Computed values

## trigonal YBiTe₃ in #156, gap: HSE06, wavelength: 589, thickness: 500
an independent-particle absorption spectrum (r2SCAN, shifted to HSE06's gap) results
computed energy of the absorption threshold above the fundamental gap: 0.04 eV
difference in optical absorption threshold between polarizations: 0.04 eV
absorption coefficient at 589 nm: 24.96 per μm
maximum theoretical power conversion efficiency (PCE) of a solar absorber layer 500 nm thick: 31.9 %

## cubic barium fluoride, gap: HSE06, wavelength: 220, thickness: 500
an independent-particle absorption spectrum (r2SCAN, shifted to HSE06's gap) results
computed energy of the absorption threshold above the fundamental gap: 0.12 eV
difference in optical absorption threshold between polarizations: 0.00 eV
absorption coefficient at 220 nm: 0.00 per μm
maximum theoretical power conversion efficiency (PCE) of a solar absorber layer 500 nm thick: 0.0 %
optical constant n at 220 nm: 1.57
birefringence at a wavelength of 220 nm: 0.000
measured: refractive index 1.475 (cubic, at 589 nm)

## trigonal Sn₅Sb₂Te₆Se₂ in #164, gap: HSE06, wavelength: 589, thickness: 500
an independent-particle absorption spectrum (r2SCAN+rVV10, shifted to HSE06's gap) results
computed energy of the absorption threshold above the fundamental gap: 0.16 eV
difference in optical absorption threshold between polarizations: 0.03 eV
absorption coefficient at 589 nm: 115.20 per μm
maximum theoretical power conversion efficiency (PCE) of a solar absorber layer 500 nm thick: 4.2 %
optical constant n at 589 nm: 4.55
birefringence at a wavelength of 589 nm: 0.230

## rhombohedral Cr₃VO₆ in #146, gap: own, wavelength: 589, thickness: 500
r2SCAN+U results
computed energy of the absorption threshold above the fundamental gap: 0.05 eV
computed Kane energy at the minimum direct band gap: 0.03 eV
difference in optical absorption threshold between polarizations: 0.01 eV
absorption coefficient at 589 nm: 0.00 per μm
maximum theoretical power conversion efficiency (PCE) of a solar absorber layer 500 nm thick: 20.4 %
optical constant n at 589 nm: 2.67

## trigonal Ag₂PdCl₆ in #162, gap: own, wavelength: 1100, thickness: 500
DFT-r2SCAN results
computed energy of the absorption threshold above the fundamental gap: 0.32 eV
computed Kane energy at the minimum direct band gap: 0.26 eV
difference in optical absorption threshold between polarizations: 0.06 eV
absorption coefficient at 1100 nm: 38.89 per μm
maximum theoretical power conversion efficiency (PCE) of a solar absorber layer 500 nm thick: 7.8 %
optical constant n at 1100 nm: 5.04

## orthorhombic PbSn₃O₈ in #31, gap: HSE06, wavelength: 450, thickness: 500
an independent-particle absorption spectrum (r2SCAN+rVV10, shifted to HSE06's gap) results
computed energy of the absorption threshold above the fundamental gap: 0.63 eV
optical constant n at 450 nm: 2.20
birefringence at a wavelength of 450 nm: 0.210

## NaAg(NO2)2 in Cm, gap: HSE06, wavelength: 589, thickness: 500
an independent-particle absorption spectrum (r2SCAN, shifted to HSE06's gap) results
computed energy of the absorption threshold above the fundamental gap: 0.03 eV
difference in optical absorption threshold between polarizations: 0.02 eV
absorption coefficient at 589 nm: 0.00 per μm
maximum theoretical power conversion efficiency (PCE) of a solar absorber layer 500 nm thick: 1.3 %
optical constant n at 589 nm: 1.79
birefringence at a wavelength of 589 nm: 0.510

## tetragonal LaPO₄ (lanthanum orthophosphate) in #141, gap: HSE06, wavelength: 257, thickness: 500
an independent-particle absorption spectrum (r2SCAN, shifted to HSE06's gap) results
computed energy of the absorption threshold above the fundamental gap: 0.10 eV
optical constant n at 257 nm: 1.81
birefringence at a wavelength of 257 nm: 0.090
measured: LaPO4 (monazite, P21/c): refractive index 1.787 (at 589 nm, middle principal value)